DFT results

monoclinic thallium tantalum oxide (TlTa₃O₉) (space group P2₁/m, #11) by r2SCAN => lattice thermal conductivity along a at 300 K by the Boltzmann equation in r2SCAN 2.14 W/(m K), lattice thermal conductivity along b at 300 K by the Boltzmann equation in r2SCAN 3.81 W/(m K), lattice thermal conductivity along c at 300 K by the Boltzmann equation in r2SCAN 1.91 W/(m K), free path beyond which half of the heat is carried at 300 K by the Boltzmann equation in r2SCAN 4.4 nm, mean lattice thermal conductivity with one isotope of each element at 300 K by the Boltzmann equation in r2SCAN 2.62 W/(m K), share of the heat-carrying phonons' scattering that is by four-phonon collisions at 300 K by the Boltzmann equation in r2SCAN 11.4 %
Cu2ZnSiTe2Se2 (space group Fmm2), temperature: 300, mass of: Zn, mass: 112.4 by Boltzmann equation in r2SCAN+rVV10, with Zn's mass set to 112.4 => share of the lattice thermal conductivity that is tunnelling between modes at 300 K by the Boltzmann equation in r2SCAN, with one element's mass changed 1.78 %, share of the heat-carrying phonons' scattering that is by four-phonon collisions at 300 K by the Boltzmann equation in r2SCAN, with one element's mass changed 13.3 %, free path beyond which half of the heat is carried at 300 K by the Boltzmann equation in r2SCAN, with one element's mass changed 135.6 nm, lattice thermal conductivity along a at 300 K by the Boltzmann equation in r2SCAN, with one element's mass changed 5.14 W/(m K), lattice thermal conductivity along b at 300 K by the Boltzmann equation in r2SCAN, with one element's mass changed 5.83 W/(m K), lattice thermal conductivity along c at 300 K by the Boltzmann equation in r2SCAN, with one element's mass changed 4.95 W/(m K)